{"compound": "In2STe2", "space_group": "Cm", "system": "neutral S vacancy, 35 atoms per supercell, pure elements as reference", "method": "PET-OMat-S (machine-learned potential)", "formation energy [eV]": 1.10}
{"compound": "AgY2NaSe4", "space_group": "P2/m", "system": "neutral antisite Ag on the Se sublattice (next to 1 Ag, 2 Na and 3 Y), 32 atoms per supercell, pure elements as reference", "method": "DFT-LDA", "remark": "doubtful: it includes the strain energy of another functional's geometry", "formation energy [eV]": 4.08}
{"compound": "NbZnF6", "space_group": "P312", "system": "neutral interstitial H atom, 24 atoms per supercell, pure elements as reference", "method": "r2SCAN meta-GGA", "formation energy [eV]": 0.37}
{"compound": "Cu3Au8", "space_group": "C2/m", "system": "neutral Cu vacancy (next to 12 Au), 33-atom supercell, Cu-rich conditions", "method": "r²SCAN+SOC", "remark": "doubtful: it includes the strain energy of another functional's geometry", "formation energy [eV]": 0.48}
{"compound": "TaHfVC3", "space_group": "P3m1", "system": "neutral Hf vacancy (site 1 of 2), 48 atoms per supercell, pure elements as reference", "method": "GGA-PBEsol", "formation energy [eV]": 6.53}
{"compound": "Ta7NbC8", "space_group": "P2/m", "system": "neutral Ta vacancy (site 3 of 5), 32-atom cell, from the pure elements", "method": "GGA-PBEsol", "formation energy [eV]": 4.85}
{"compound": "TiCrAgS4", "space_group": "P2/m", "system": "neutral Cr interstitial, 28 atoms per supercell, pure elements as reference", "method": "r²SCAN+rVV10", "formation energy [eV]": -0.13}
{"compound": "Al2Ga3InAs6", "space_group": "P1", "system": "neutral As interstitial, 24 atoms per supercell, pure elements as reference", "method": "rSCAN", "remark": "doubtful: it includes the strain energy of another functional's geometry", "formation energy [eV]": 3.41}
{"compound": "Pb8S3Se3Te2", "space_group": "Pm", "system": "neutral interstitial F atom, 32 atoms per supercell, pure elements as reference", "method": "SevenNet-l3i5 (machine-learned potential)", "formation energy [eV]": -2.54}
{"compound": "Pb2AsI", "space_group": "R3m", "system": "neutral antisite As on the Pb sublattice (3-fold site), 28 atoms per supercell, pure elements as reference", "method": "r2SCAN meta-GGA", "formation energy [eV]": 1.49}
{"compound": "W3Ti", "space_group": "Fm-3m", "system": "neutral Ti vacancy, 32-atom supercell, W-rich conditions", "method": "HSE06 hybrid DFT", "remark": "doubtful: it includes the strain energy of another functional's geometry", "formation energy [eV]": 3.85}
{"compound": "AlGaScN3", "space_group": "Cmc2_1", "system": "neutral Sc interstitial, 24 atoms per supercell, pure elements as reference", "method": "MACE-MPA-0 (machine-learned potential)", "formation energy [eV]": 2.84}